HISS run on Co1 La2 Mg1 Y1 (space group #123), neutral Co-on-La antisite defect (CoLa), 30 atoms/cell finished: electronic DOS in a window of about ±0.4 eV centered on the Fermi energy = 0.826 states/eV per atom, spin polarization near EF = 1.01 %, total spin moment ms of the cell = 2.425 Bohr magnetons, highest spin magnetic moment among all atomic sites = 2.247 Bohr magnetons
r2SCAN run on Ca1 Ge1 Sr1 (space group #157), La dopant on a Sr site (LaSr), on 1 of 9 sublattice sites finished: substitution energy E_sub = 0.2 eV
SOGGA run on Cl3 Hg8 I1 N4 (space group #164) finished: E_form = 0.1 eV atom⁻¹
HSE06 run on HfVO4 (space group P2/c) finished: computed bandgap energy = 2.4 eV
LDA+U+SOC run on Bi2 Cl1 Eu1 O4 (space group #123) finished: electronic DOS in a window of about ±0.4 eV centered on the Fermi energy = 0.004 states/eV per atom, highest spin magnetic moment among all atomic sites = 5.889 Bohr magnetons, highest atom-resolved orbital moment mL in absolute value = 1.619 Bohr magnetons
r2SCAN run on Mg5 Si3 Sr2 (space group #35) finished: length of lattice vector a = 6.360 Å, unit-cell edge length b = 6.365 Å, lattice constant c = 11.87 Å
TASK run on Au2 Pd3 Sr1 (space group #191) finished: electronic DOS in a window of about ±0.4 eV centered on the Fermi energy = 0.471 states/eV per atom
rMS-RPBEl run on C8 Ta5 Zr3 (space group #8), neutral O at an interstitial site (O_i), 48 atoms/cell finished: electronic DOS in a window of about ±0.4 eV centered on the Fermi energy = 0.265 states/eV per atom
r2SCAN run on C1 Hf1 Te1 Zr1(11-20) surface (space group #164), 3.5 Å slab finished: average nearest-neighbour interatomic distance = 2.363 Å, z_max − z_min of the slab's atomic positions = 3.587 Å, minimum atomic pair distance r_min = 2.167 Å
PBEsol run on Ca3 Cu1 Pd1 (space group #11) finished: computed bandgap energy = 0.0 eV
HSE06 run on Ag3 Au3 Ga1(0001) surface (space group #176), 11.8 Å slab finished: electronic DOS in a window of about ±0.2 eV centered on the Fermi energy = 0.275 states/eV per atom
r2SCAN run on TiAl5 (space group C2/m) finished: length of lattice vector a = 5.013 Å, unit-cell edge length b = 8.487 Å, lattice constant c = 4.845 Å, ρ = 3.159 g/cm^3, average nearest-neighbour interatomic distance = 2.785 Å, angle β between the conventional lattice vectors a and c = 111.2 degrees